Simulation summary

BaGdAuS3 (Cmcm); r²SCAN; EFG V_zz (Au) -13.5 ×10²¹ V/m²; EFG asymmetry (Au) 0.74; size of the Au NMR quadrupolar coupling C_Q 178 MHz; highest NQR transition frequency for Au 96.8 MHz